First-principles data

Calculations on a neutral O vacancy in CuNbO4 [I41md] (O-rich) with r2SCAN meta-GGA yield a defect formation enthalpy ΔH$_f$ of 0.3 eV.
Calculations on Ba$_4$Nb$_{12}$O$_{19}$ [Pmmm] with r2SCAN meta-GGA yield a density ρ of 6.97 g/cm³, an energy above the convex hull of competing phases of 26 meV/atom, a cohesive energy (E$_{coh}$) of 6.66 eV per atom and a total DOS at the Fermi energy of 0.23 per eV per atom.
With HSE06 hybrid DFT, we obtain for B$_3$KLiSi [R-3m] a computed direct band gap of 2.02 eV.
With r²SCAN+rVV10, we obtain for SrLaInS4 [P21] a V/N of 26 Å3/atom.
Calculations on lonsdaleite Si with r2SCAN meta-GGA yield a formation energy per atom of 0.0 eV per atom.
Calculations on a (001) slab of MoO$_3$ [P2$_1$2$_1$2$_1$] (on: anion) with r2SCAN meta-GGA yield a ΔE_H* (anion site) of -0.75 eV.
With r²SCAN+rVV10, we obtain for a (111) slab of MgCl$_2$·2H$_2$O [C2/m] a surface energy σ of 0.4 J m-2.
With r2SCAN meta-GGA, we obtain for Hf8Al2Bi2N5 [P-3m1] a formation energy per atom of -1.2 eV per atom.